compound & symmetry & method & result \\
\hline
YZr$_{2}$Rh & Immm & r2SCAN meta-GGA & width of hyperbolic range 0.00 eV; mean interband ε2 from 800 to 2500 nm 37 \\
ScS (scandium monosulfide) & P6$_{3}$/mmc & r2SCAN meta-GGA & mean Bader basin volume (Sc) 10.9 Å³; mean Bader basin volume (S) 25.2 Å³ \\
UCo$_{6}$Ge$_{6}$ & P6/mmm & r2SCAN meta-GGA & field gradient Vzz (Co) -1.81 ×10²¹ V/m²; field gradient's asymmetry (Co) 0.43; quadrupole coupling size (Co) 18.4 MHz; highest NQR line (Co) 3.87 MHz \\
Ba$_{3}$Ga$_{2}$Ge$_{2}$ & C2/m & r2SCAN meta-GGA & theoretical band gap 0.0 eV \\
Ti$_{3}$GaB$_{4}$ & Pmmm & r2SCAN meta-GGA & volume 10 Å³/atom \\
Mo$_{2}$CrSi$_{6}$ & C222 & r²SCAN with spin–orbit coupling & valence spin splitting 0.00 meV; conduction spin splitting 0.00 meV; conduction spin splitting coefficient α 0.11 eV Å \\
BaHTe & R3m & r²SCAN+rVV10 & distance to the next valence band 0.22 eV \\
LiNpO2(AsO4) & P-1 & r2SCAN meta-GGA & mean electron mass 4.30 m_e \\
La2AgIn3 & P3m1 & r2SCAN meta-GGA & nearest neighbours (Ag–In) 2.88 Å; nearest neighbours (In–In) 2.96 Å; nearest neighbours (La–Ag) 3.25 Å; nearest neighbours (La–In) 3.30 Å \\
Rb$_{2}$Ga$_{2}$As$_{2}$O$_{7}$ & P$\bar{3}$m1 & r²SCAN shifted to the HSE06 gap & refractive index at 589 nm (across c) 1.73; refractive index at 589 nm (along c) 1.68 \\
AcNiZn2 & Cmcm & r2SCAN meta-GGA & electrons per atom (filled shells, Ac 6d) 2.9; band centre from the Fermi level (filled shells, Ac 6d) -2.54 eV; electrons per atom (filled shells, Ac 5f) 0.6; band centre from the Fermi level (filled shells, Ac 5f) -2.15 eV; electrons per atom (filled shells, Ni 3d) 9.0; band centre from the Fermi level (filled shells, Ni 3d) -1.77 eV \\
PtAg$_{2}$Zn$_{3}$ & Cmmm & r2SCAN meta-GGA & interband ε2 (0.5 eV) 89; interband ε2 (0.75 eV) 43; interband ε2 (1 eV) 21; interband ε2 (1.25 eV) 12; interband ε2 (1.5 eV) 7.1; interband ε2 (2 eV) 3.4 \\